| Formula | System | Functional | Remark | log10(r_net / s⁻¹) per site at 150 °C, competing reactions neglected | log10(r_net / s⁻¹) per site at 250 °C, competing reactions neglected | log10(r_net / s⁻¹) per site at 350 °C, competing reactions neglected | log10(r_net / s⁻¹) per site at 450 °C, competing reactions neglected |
|---|---|---|---|---|---|---|---|
| W(110) surface covered by half a monolayer of oxygen on triply coordinated sites in a (2×1) pattern | reaction Ru(tmm)(CO)3 → Ru(CO)3* + tmm* (Ru(tmm)(CO)3 = tricarbonyl(trimethylenemethane)ruthenium), 1.13 nm² cell, gas at 10 Pa | transition-state theory on r2SCAN+rVV10 | this method missed its lab check on sticking probabilities; a bond of the adsorbed molecule is much longer than in the gas; a lower, reacted state exists; a structure isn't fully relaxed; the saddle covers only part of the step; the saddle may be that of another motion; with estimated vibrations | -3.3 | -3.2 | -3.0 | -3.0 |
| clean c-TaN(100), distorted | reaction Ru(dmbd)(CO)3 → C9H9O3Ru* + H* (by C-H scission, on the surface's metal atoms; Ru(dmbd)(CO)3 = tricarbonyl(2,3-dimethylbutadiene)ruthenium), 1.54 nm² cell, gas at 10 Pa | transition-state theory on r2SCAN+rVV10 | this method missed its lab check on sticking probabilities; a structure isn't fully relaxed; assumes that the H is carried off; includes a rearrangement of the surface; its electronic state is in doubt; other bonds change too; the adsorbed molecule has a nearly broken bond; the ideal slab's distortion is peculiar to this cell; with estimated vibrations | -0.9 | 1.8 | 3.6 | 4.0 |